{"formula": "chromium gallium carbide MAX phase", "sg": "P6_3/mmc", "case": "Sc_{Cr}, 1 in every 16 substituted", "xc": "MACE-MPA-0 (machine-learned potential)", "ΔE_sub [eV]": -0.76}
{"formula": "NiAs-type AlAs", "sg": "P63/mmc", "case": "Ta substituting for Al, 1 in 18", "xc": "r²SCAN", "ΔE_sub [eV]": 0.33}